r2SCAN predicts that W₁₂Si₂₃Bi₄As (space group P4/nmm) has a formation energy from the elements of -0.25 eV atom⁻¹.
r2SCAN predicts that BaSrC4 (space group Cmmm) has a density of 3.49 g/cm^3 and an E_hull (compound itself excluded from the hull) of 71 meV/atom.
Meep, on r2SCAN+U with the gap of HSE06 predicts that TiCuO₃ (space group Cc) has a wire-grid polarizer extinction ratio at 193 nm of 45.3 dB and a 193 nm transmittance as a wire-grid polarizer of 27 %.
Boltzmann transport at a constant relaxation time (r2SCAN's bands fitted to HSE06's, with spin-orbit coupling) gives Na₃P (space group Pmmn) (temperature: 600, bands: hse06, doping: 21) an n-type PF_max (600 K, τ = 10 fs) of 3.8 μW/(cm K²), a best-axis power factor S²σ at optimal electron doping at 600 K for a relaxation time of 10 fs of 4.0 μW/(cm K²), an n-type power factor anisotropy at 600 K (best-axis peak over worst-axis value at the same doping) of 1.1, a Seebeck coefficient at 600 K and a hole concentration of 10²¹ cm⁻³ in the constant relaxation time approximation of 183 uV/K, a conductivity mass for p-type doping of 10²¹ cm⁻³ at 600 K of 1.34 m_e and a Nv*K* (p = 10²¹ cm⁻³, T = 600 K) of 5.4.
r2SCANh gives TaTiYO₆ (space group P312) (remark: without LO-TO splitting) a highest Γ-point phonon frequency of 774 cm-1.
r2SCAN+rVV10 gives HfGaN₂ (space group P3m1) a shear modulus of 68 GPa and a Young's modulus of 183 GPa.
MPB, on r2SCAN with the gap of HSE06 gives Ag₂Ge₂Sb₂Se₅S (space group P2₁) a smallest distance between the centers of two waveguides for 1550 nm light of 922 nm.
r2SCAN predicts that WAuCuTe₄ (space group Ama2) has a density of 7.38 g/cm^3, an E_hull (compound itself excluded from the hull) of 47 meV/atom and a cohesive energy of 3.54 eV atom⁻¹.
r2SCAN gives the (011) surface of Cs2BrCl5 (space group P21/m) a surface energy of 0.11 J/m2.
Boltzmann equation in PET-MAD, on a structure that the potential relaxed and DFT didn't predicts that MoO₃ (space group I4/m) (temperature: 300) has a MLIP-BTE fraction of phonon thermal conductivity arising from intermode tunneling at 300 K of 7.21 %, a MLIP-BTE ratio of four-phonon to total scattering for heat-conducting modes at T = 300 K of 11.1 %, a Λ at κ_cum/κL = 0.5 (MLP-based phonon BTE, 300 K) of 11.9 nm, a 300 K lattice thermal conductivity (LTC) along a from the Peierls–Boltzmann equation using a machine-learned potential of 2.24 W m⁻¹ K⁻¹, a lattice thermal conductivity κb at 300 K from BTE calculations with an ML potential of 2.24 W m⁻¹ K⁻¹ and a MLIP-based BTE lattice thermal conductivity along c at 300 K of 7.91 W m⁻¹ K⁻¹.
r2SCAN predicts that Li₄Si₂H (space group C2/m) has a total magnetic moment per atom of 0.00 Bohr magnetons per atom.
r2SCAN gives Pt₃ZnO₄ (310) (space group P4̄3n) (remark: perhaps lowered by a distortion) a surface energy of 0.87 J/m2.
r2SCAN predicts that MgCN₂ (space group R3̄m) has an optical dielectric constant calculated with r2SCAN of 3.21.
r2SCAN predicts that Pd₂Co₃O₉ (space group P1̄) has a total magnetic moment per atom of 0.00 Bohr magnetons per atom.
the Boltzmann equation for a metal (on r2SCAN's electron-phonon coupling, with PBEsol's spin-orbit correction) gives Co₂CuTe₄ (space group Fd3̄m) (spin-orbit: if heavy) a resistivity due to phonon scattering at 300 K, calculated with the r2SCAN functional and any correction for spin-orbit interaction of 52.07 μΩ·cm, a ρph(300 K) along the best-conducting direction (r2SCAN, SOC-corrected where applicable) of 52.07 μΩ·cm, a ρ_max/ρ_min over directions (r2SCAN, SOC-corrected where applicable) of 1.00, a r2SCAN electron mean free path at 300 K, including any spin-orbit correction of 5.8 nm, an electron mean free time in the Drude model at 300 K of 13.0 fs and an electrical resistivity of a square nanowire 8 nm wide at 300 K (r2SCAN, with any SOC correction) of 84.9 μΩ·cm.
r2SCAN+rVV10 predicts that Sn₃Rh₂S₃ (space group R3̄) has a total magnetic moment per atom of 0.00 Bohr magnetons per atom.